Computed values

At the r²SCAN+rVV10 on rev-vdW-DF2 geometries level, an ordered monolayer of the sulfonic acid C4H10O3S (R-SO3H → RSO3* + H*, R = butyl, H* on a surface anion) on bare RuO2(110) (2.55 molecules per nm², 1 per cell) (remark: this kind of calculation missed its lab check; r2SCAN+rVV10's magnetism here may be an artefact; such changes were mostly too negative; without spin, though the layer may be magnetic) shows a change in work function on coating of -0.15 eV. According to r²SCAN+rVV10 on rev-vdW-DF2 geometries, an ordered monolayer of the carboxylic acid C8H8O2 (R-COOH → RCOO* + ½ H2, R = benzyl) on Ta(110) (clean surface) (molecules packed at 4.35 per nm², 2 to a cell) (remark: this kind of calculation missed its lab check; such changes were mostly too negative; a carboxylate has bent over, and binds through its carbon too) has a change in work function on coating of -1.57 eV. At the rev-vdW-DF2 level, an ordered monolayer of the alcohol C12H26O (R-OH → RO* + H*, R = dodecyl, H* on a surface anion) on bare monoclinic ZrO2(001) (2.48 molecules per nm², 2 per cell) (remark: this kind of calculation missed its lab check; such changes were mostly too negative; the surface may rebuild to a lower form; includes a rearrangement of the surface) shows a change in work function on coating (the step in the vacuum level, with no band bending) of -0.85 eV. At the BEEF-vdW on rev-vdW-DF2 geometries level, an ordered monolayer of the sulfonic acid C4H10O3S (R-SO3H → RSO3* + ½ H2, R = butyl) on bare TiN(100) (3.74 molecules per nm², 1 per cell) (remark: this kind of calculation missed its lab check; such changes were mostly too negative) shows a change in work function on coating of 1.20 eV.